DFT results

Formula & Case & Theory & Remark & Result \\
\hline
SiO$_2$/Si$_3$N$_4$ interface & added Se atom (bonded to 2 Si at 2.19 to 2.23 Å with an angle of 98°; 5.6 Å into the amorphous Si3N4 from the interface) at an N dangling bond (backed by two Si) with Se in place of the N (charge 0; 5.6 Å into the amorphous Si3N4 from the interface) in a stack & PBEsol ΔSCF on HSE06 geometries & atoms' shifts narrowly missed their lab check; one small model of the interface & difference of the Se 3d binding energy from that of gaseous H2Se (the solid's counted from the valence band maximum of amorphous Si3N4, and the gas's from the vacuum level) -8.62 eV \\
α-cristobalite SiO$_2$(101) with 4.9 Q³ silanols/nm² & O atom (in C6H13O3V; bonded to V) of the adsorbed product of the step O-VO(OiPr)2* + H → O-VO(OiPr)(OCMe2)* + H2 (earlier: VO(OiPr)3 binds at O-H and loses OiPr as iPrOH), coverage 0.61 per nm² & PBEsol ΔSCF on r2SCAN+rVV10 geometries & its lab check passed, but had no case like this; the product may have lower forms & core-level O 1s binding energy (from the vacuum level of the adsorbate-free surface, calibrated to one measured line) 535.83 eV; core-level O 1s binding-energy shift (relative to the substrate's own line) -2.11 eV \\